## diamond cubic elemental silicon, complex of B on a lattice site and Pt on a lattice site, charge 0, spin 1/2, about C3v symmetry, nucleus: Si with 4 Si at 2.35 to 2.37 Å, 6.14 Å from the atom with the most spin, mean of 3 alike
HSE06 results
Voronoi spin population of the atom: 0.033 electrons
s-orbital spin population in the atom's PAW sphere: 0.003 electrons
p-orbital spin population in the atom's PAW sphere: 0.013 electrons